DFT results

| formula | system | functional | remark | result |
|---|---|---|---|---|
| the reaction CHC(C)OH* → CHC(C)O* + H* on Ir(100) | - | harmonic transition-state theory on rev-vdW-DF2 | this method missed its lab check on barriers | log10 k_fwd (s⁻¹) at 200 °C 0.9; log10 k_fwd (s⁻¹) at 300 °C 3.0; log10 k_fwd (s⁻¹) at 400 °C 4.5; log10 kb (s⁻¹ per site, unit coverages) at 300 °C 0.9 |
| decomposition of SiH2I2* to SiHI2* + H* over silicon-terminated TaSi2(10-12) with preadsorbed fluorine (15.7 atoms/nm²) | in-plane cell area 1.53 nm² | harmonic transition-state theory on RPBE//rev-vdW-DF2 | the surface itself rearranges; it may split as it lands; the layer has a lower arrangement that the search missed; the layer rearranges into a lower form than its reference; the search may have missed a lower arrangement of the layer; may include a further rebuilding of the surface; the reactant is unbound in this method, so this means little | log10 k_fwd (s⁻¹) at 200 °C -4.5; log10 k_fwd (s⁻¹) at 300 °C -1.6; log10 k_fwd (s⁻¹) at 400 °C 0.5 |